We ran PBEsol, with HSE06's band energies on LiHoS2 (R-3m) (carriers: electrons) and found that its n-type density-of-states effective mass from HSE06 bands is 1.10 m_e.